| crystal | symmetry | system | theory | average distance between the defect Si atom and 4 neighboring O atoms [Å] |
|---|---|---|---|---|
| β-gallium oxide | C2/m | nearest-neighbor Si(Ga)–Li(Ga) pair, charge state -1, on 4-fold and 6-fold coordinated Ga sites, C1 symmetry | RPBE at r2SCAN's lattice | 1.654 |